crystal & space group & case & method & remark & result \\
\hline
Cd$_2$HgMgS$_4$ & #121 & Mg-site vacancy (V$_\text{Mg}$) & r2SCAN+rVV10 with HSE06 band edges & further charges may be stable & transition level above valence band (+4/+2) 0.10 eV; transition level below conduction band (+4/+2) 2.11 eV; transition level above valence band (+2/0) 0.73 eV; transition level below conduction band (+2/0) 1.49 eV; transition level above valence band (0/-2) 1.21 eV; transition level below conduction band (0/-2) 1.00 eV \\
PrCo2In & Pmma & (100) surface, ending in half a plane of Co over PrCoIn & DFT-r2SCAN & - & surface energy 1.26 J/m² \\
ZrCaGeO$_5$ & #2 & - & r2SCAN with HSE06 band edges & - & p type limit above valence band 1.64 eV; n type limit below conduction band 1.28 eV \\
ScSbS$_3$ & #11 & - & r2SCAN+rVV10 & - & layer ionisation energy 5.84 eV; layer electron affinity 4.78 eV; layer thickness between outermost nuclei 6.17 Å; layer spacing in the crystal 9.11 Å; shortest contact between layers 3.72 Å \\